{"compound": "Cd₂PbS₂Te", "space_group": "Imm2", "method": "DFT-PBEsol", "remark": "doubtful: it relaxed to a cell whose proportions differ from the given one's by over 8%", "elastic Debye temperature [K]": 145.8}
{"compound": "Ti₂GeN", "space_group": "R3̄m", "method": "HISS", "elastic Debye temperature [K]": 396.2}
{"compound": "In₂Ga₃As₄P", "space_group": "I4̄m2", "method": "DFT-PBEsol", "elastic Debye temperature [K]": 299.9}
{"compound": "RhCu₃", "space_group": "P6̄m2", "method": "DFT-PBEsol", "elastic Debye temperature [K]": 387.4}